DFT results

Task: estimate the r2SCAN+D4 result for Mo2 Nb2 O11 [C2/m, monoclinic].
Answer: density ρ 4.66 g/cm³ and energy above the convex hull of competing phases 29 meV/atom

Task: estimate the r²SCAN result for Cd2 H2 O3 [P-3m1, trigonal].
Answer: high-frequency dielectric constant ε<sub>∞</sub> (r2SCAN) 3.94

Q: What does r²SCAN give for NaCl-type scandium monohydride?
A: The net spin moment is 0.12 μB/atom.

Q: What does r2SCAN, for one domain at 0 K give for Dy1 K1 O6 Ti2 [Pmc2<sub>1</sub>, orthorhombic]?
A: The unsigned longitudinal piezoelectric modulus d in the c direction is 17.8 pC/N.